Computed values

* Hf1 N4 Sc4 in R-3m, rhombohedral, neutral missing nitrogen atom (V_N) (next to 3 Hf and 3 Sc), 36-atom cell, μ_i = μ_i(pure element): r2SCAN+SOC (remark: doubtful: it includes the strain energy of another functional's geometry) E_form 4.39 eV